| formula | system | method | remark | result |
|---|---|---|---|---|
| amorphous InGaZnO4 with 6.9 OH per nm² | Hf atom (in Cl3Hf; bonded to 3 Cl, and to 2 O of the surface) of the adsorbed product of the step O-H* + HfCl4 → O-HfCl3* + HCl, coverage 0.86 per nm² | HSE06 ΔSCF on r²SCAN+rVV10 geometries | its lab check passed, but had no case like this; one small patch, and a learned potential made the glass; the surface is metastable, as it has a lower form; its calibration, in a metal, may not carry over; the product may have lower forms; less sure for a transition metal in a compound | core-level Hf 4f7/2 binding energy (from the vacuum level of the adsorbate-free surface, calibrated to one measured line) 22.07 eV |
| amorphous SiO2 surface carrying 4.1 × 10¹⁴ OH/cm² | band of the O-H stretch of weakly hydrogen-bonded OH bonded to Si (one mode per cell) at the reacting site after the step O-H* + Si2Cl6 → O-Si(SiCl3)Cl2* + HCl (SiCl3 = trichlorosilyl), 1.5 nm² surface cell | rev-vdW-DF2 | one small patch, and a learned potential made the glass; the product may have lower forms | mean length of the stretching bonds 0.978 Å |